Simulation summary

Q: What does r2SCAN+rVV10 give for Cs2Na2BaSb2 (space group R-3m)?
A: The formation energy from the elements is -0.76 eV per atom.

Q: What does the Bethe-Salpeter equation (on r2SCAN's bands) give for SbF4 (space group C2)?
A: The lowest singlet exciton binding energy from the Bethe–Salpeter equation is 1.307 eV, the energy offset ΔE of the lowest optically bright exciton from the lowest singlet state is 0.000 meV, the total oscillator strength per unit volume of the lowest-energy bright exciton is 2.05 per nm³ and the singlet–triplet energy gap ΔEST is 753.3 meV.

Task: estimate the r2SCAN+rVV10 result for K3PO2S2 (space group Pnma).
Answer: density 2.29 g/cm^3 and E_coh per atom 4.08 eV per atom

Q: What does r2SCAN with independent particles and HSE06's gap give for K2Sn2Ge2O7 (space group P-3m1)?
A: The independent-particle electronic dielectric constant is 3.60, the Abbe's number is 16.1, the spread of the absorption onset energy E_onset between polarisations is 0.09 eV and the abs. coeff. (589 nm) is 0.00 per μm.